DFT results

Crystal  System  Theory  Remark  ⁷¹Ga C_Q [MHz]
a-In-Ga-O (cation ratio In:Ga = 1:5)  Ga atom (bonded to 5 O; 3.78 Å from the defect) at an O vacancy holding two H (charge +2; as one H on metal and a hydroxyl; the missing O was bonded to 3 Ga; nearest metals Ga at 1.9 Å, Ga at 1.9 Å, Ga at 3.1 Å, Ga at 3.8 Å and Ga at 3.9 Å)  LAK on r2SCAN geometries  such values missed their lab check; a learned potential made the glass  10.8